Calculated properties

Al6PAs4Sb (Pmm2) by GGA-PBEsol (remark: doubtful) => average high-frequency dielectric constant 9.866, directionally averaged long-wavelength refractive index 3.141